B3LYP-D4/C-PCM with 12 explicit outer waters gives aqueous [Zr(H2NSO3)(OH)3(H2O)3] (capped octahedral, singlet, ligand bound by 1 sulfuryl O; ligand, in any protonation state: sulfamate) a mean bond length from Zr to the ligand's sulfuryl O of 2.254 Å, a d_avg(Zr–OH) of 2.060 Å, a mean Zr–O(aqua) distance of 2.296 Å, a count of donated hydrogen bonds to outer-sphere water of 6 and a n_HB accepted from outer-shell waters of 6.